compound	symmetry	case	method	remark	result
PdTa2	#140	-	optB86b-vdW	-	mean density of states in a window of roughly ±0.2 eV centred on E_F 0.981 states/eV per atom
Bi2Ga4PSb	#160	-	DFT (LDA)	-	mean density of states in a window of roughly ±0.2 eV centred on E_F 0.085 states/eV per atom
LaAl3	Pm-3m	-	rSCAN	doubtful	mean density of states in a window of roughly ±0.2 eV centred on E_F 0.428 states/eV per atom; mean magnitude of the group velocity on the Fermi surface 6.404 10⁵ m/s
Ca2HfN4Nb	#10	-	DFT-HSE06	-	mean density of states in a window of roughly ±0.2 eV centred on E_F 0.179 states/eV per atom
Ag2Al4MoNb	#115	at the lattice parameters of NbMoCu2Al4	DFT-PBEsol	-	mean density of states in a window of roughly ±0.2 eV centred on E_F 0.633 states/eV per atom
Au2In2Sn	#164	-	DFT-PBEsol	doubtful	mean density of states in a window of roughly ±0.2 eV centred on E_F 0.362 states/eV per atom
GaGeSb	#166	-	PBEsol+D3(BJ)	-	mean density of states in a window of roughly ±0.2 eV centred on E_F 0.116 states/eV per atom
Al2GaGeLa2	#187	ε_biax = -0.5% in the (0001) plane	r2SCAN+SOC	-	mean density of states in a window of roughly ±0.2 eV centred on E_F 0.401 states/eV per atom